Compound  Space group  Case  Functional  Remark  Net moment [μB/atom]
Mn2CoNi  Pmmm, No. 47  +2% (001) biaxial strain  r2SCAN  -  0.34
Nb3VSe8  P3m1, No. 156  -  RPBE  -  0.10
Fe13Sn3  Pm-3m, No. 221  in the unit cell of Fe13Ge3  PBEsol  -  1.48
MnFeP2  Pmn21, No. 31  -  r2SCAN  -  0.42
Sr2InMnO5F  Pmmm  -  PBE  not the ground state  0.30
ordered Co2Si0.25Ge0.75  P-6m2, No. 187  -  PBEsol  -  0.00
Sr6Y2Fe4O15  C2, No. 5  -  PBE+U  -  0.00
Co9Zn2In  I4mm, No. 107  -  PBE  -  1.09
WFe2Al  Fm-3m, No. 225  -  PBE  not the ground state  0.22
Fe2PtPd  Cmmm, No. 65  pressure: 2 GPa  LDA  -  1.59
VSn2S6  P-3m1  +3% uniaxial strain along [0001]  rev-vdW-DF2  -  0.11
Pb3V2O7  Ccce  -  r2SCAN  -  0.00